Calculated properties

vdW-DF2 run on adsorbed WCl5 on bare Al(111), molecular adsorption, coverage 0.91 nm⁻² (remark: the slab relaxes otherwise than in r2SCAN+rVV10) finished: shortest bond from adsorbate W to surface Al = 2.79 Å